r2SCAN meta-GGA predicts that CuRuPtMo₉ (P4mm, tetragonal) has a density of states within about 0.4 eV of the Fermi level of 0.800 states/eV per atom. r2SCAN+SOC gives AgCo₆W₃Nb₃ (Cm, monoclinic) a density of states within about 0.4 eV of the Fermi level of 1.018 states/eV per atom. GGA-PBEsol gives MoNb₂N₃ (P-6m2, hexagonal) (-3% uniaxial strain along [1-100]) a density of states within about 0.4 eV of the Fermi level of 0.353 states/eV per atom, an energy relative to the unstrained cell of 15.32 meV/atom and a uniaxial stress, positive in tension of -16.12 GPa. AM05 predicts that Mn4InAlB4 (Cmmm) (spins alternating (001) planes) has a density of states within about 0.4 eV of the Fermi level of 0.639 states/eV per atom and a largest spin moment on one atom of 0.576 μB. GGA-PBEsol predicts that Ti₆ZrN₇ (C2/m, monoclinic) (+1.5% biaxial strain in the (001) plane) has a density of states within about 0.4 eV of the Fermi level of 0.417 states/eV per atom, an energy relative to the unstrained cell of 7.945 meV/atom and a mean in-plane stress, positive in tension of 8.735 GPa. SCAN predicts that beta-Ag₂Te (remark: doubtful) has a density of states within about 0.4 eV of the Fermi level of 0.059 states/eV per atom. PBE+D3(BJ) predicts that Mo₂WNbSe₈ (Imm2, orthorhombic) (+1.5% biaxial strain in the (010) plane, other dimensions held) (remark: doubtful) has a density of states within about 0.4 eV of the Fermi level of 0.256 states/eV per atom. WC predicts that CrWTaC (P-6m2, hexagonal) has a density of states within about 0.4 eV of the Fermi level of 0.757 states/eV per atom.